crystal & symmetry & case & method & remark & result \\
\hline
Mo(110), with half a layer of O in threefold hollows (2×1) & - & reaction Mo(CO)6 → Mo(CO)5* + CO*, 1.12 nm² cell, gas at 10 Pa & transition-state theory on rev-vdW-DF2//r²SCAN+rVV10 & this method missed its lab check on sticking probabilities; no saddle was found; the product can fall back, so it assumes a further step that takes 1 s & log10 of the net rate per site in s⁻¹, ignoring competing reactions (150 °C) -5.9; log10 of the net rate per site in s⁻¹, ignoring competing reactions (250 °C) -7.8; log10 of the net rate per site in s⁻¹, ignoring competing reactions (350 °C) -9.0; log10 of the net rate per site in s⁻¹, ignoring competing reactions (450 °C) -9.8 \\
non-crystalline In–Ga–Zn oxide with [In]:[Ga]:[Zn] = 3:1:1 & - & In atom (bonded to 7 O; 2.77 Å from the defect) at interstitial H (charge +1; as a hydroxyl; nearest metals In at 2.4 Å, In at 2.8 Å, Zn at 2.8 Å, In at 2.8 Å and In at 2.9 Å) & DFT-r2SCAN & such values missed their lab check, which had only other elements; a learned potential made the glass & quadrupole coupling C_Q of ¹¹⁵In -209 MHz; field-gradient asymmetry η 0.34 \\
amorphous ternary oxide containing gallium and zinc in a mole ratio of 1 to 1 & - & O atom (bonded to 1 Ga and 3 Zn; 2.96 Å from the defect) at an O vacancy (charge +2; the missing O was bonded to 1 Ga and 3 Zn; nearest metals Ga at 2.1 Å, Zn at 2.2 Å, Zn at 2.2 Å, Zn at 2.2 Å and Ga at 3.0 Å) & HSE06 on r²SCAN geometries & such values missed their lab check; a learned potential made the glass; includes a lasting rearrangement of the glass; the sign means little, as η is near 1 & quadrupole coupling C_Q of ¹⁷O -2.01 MHz \\
water attack on SiF$_{3}$-H with Si–H bond rupture in aqueous media & - & associative mechanism, in pure water, 3 extra water molecules treated explicitly & DLPNO-CCSD(T)/CBS//B3LYP-D4 plus ωB97M-V/SMD solvation & this method missed its lab check; the change with temperature is unreliable & log10 of the Eyring rate per bond in s⁻¹ (80 °C, in pure water) 0.6; log10 of the Eyring rate per bond in s⁻¹ (160 °C, in pure water) 1.4 \\
H-transfer step from adsorbed Ir(C$_{2}$H$_{5}$)Cl$_{2}$ to the Ir(111) surface, Ir(C$_{2}$H$_{5}$)Cl$_{2}$* → Ir(C$_{2}$H$_{4}$)Cl$_{2}$* + H* & - & - & rev-vdW-DF2 & this method puts whole depositions too far uphill & reaction energy (each species adsorbed separately) -0.30 eV \\
AlRhLi$_{2}$ & F$\bar{4}$3m & - & r²SCAN + Boltzmann transport & this method missed its lab check & electron mean free path at 295 K, as ρλ over the phonon-limited resistivity 13.0 nm; current-weighted electron mean free path at 295 K 13.6 nm \\
gas-phase reaction SbH2(NEtMe) → SbH2(NHMe) + C2H4 & - & - & transition-state theory on PBE0-D3(BJ) & not checked against measurements & log10 of the high-pressure rate constant in s⁻¹ (200 °C) -14.7; log10 of the high-pressure rate constant in s⁻¹ (300 °C) -9.8; log10 of the high-pressure rate constant in s⁻¹ (400 °C) -6.4 \\
isolated Ru(ads) on biaxially strained Cu(111) (ε = −1.5%, compressive) & - & - & RPBE & the same calculation in r2SCAN+rVV10 missed its lab check on metal adatoms & adsorption energy from the free atom (negative if bound) -2.704 eV \\
MoOI3 adsorbed on Si-terminated tetragonal MoSi2(112) & - & - & detailed balance with unit sticking on rev-vdW-DF2 & this method missed its lab check on binding energies; some starts fell apart, so it may be short-lived & log10 of the desorption rate constant in s⁻¹ (200 °C) -22.8; log10 of the desorption rate constant in s⁻¹ (300 °C) -15.5; log10 of the desorption rate constant in s⁻¹ (400 °C) -10.3 \\
amorphous InGaZnO$_{4}$ quenched at 270 K/ps & - & O atom (bonded to 1 In, 1 Ga and 2 Zn; 3.22 Å from the defect) at an O vacancy (charge 0; the missing O was bonded to 1 In and 2 Zn; nearest metals Zn at 1.7 Å, Zn at 1.7 Å, In at 2.5 Å, Ga at 3.6 Å and Zn at 3.6 Å) & DFT-r2SCAN & such values missed their lab check; a learned potential made the glass & quadrupole coupling C_Q of ¹⁷O -3.51 MHz; field-gradient asymmetry η 0.86 \\
Au & Fm$\bar{3}$m & Nb substituting for Au at the (111) coherent twin boundary & DFT-r2SCAN & this method missed its lab check & change in the fault energy per 1% of sites (estimated for a dilute random solution) 2.9 mJ/m² \\
self-trapped holes (peroxide, charge state +2) in amorphous In-Zn-O (In:Zn = 1:5) & - & charge +2, as a peroxide ion, with O bonded to Zn at 2.06 Å, In at 2.24 Å, Zn at 2.34 Å, and O bonded to Zn at 2.05 Å, Zn at 2.07 Å, Zn at 2.09 Å & DFT-r2SCAN & a learned potential made the glass; the holes would rather be in the valence band & O-O bond length 1.495 Å; highest harmonic wavenumber of the defect's atoms, with the host held 858 cm-1; mean Bader charge of that O -0.71 e \\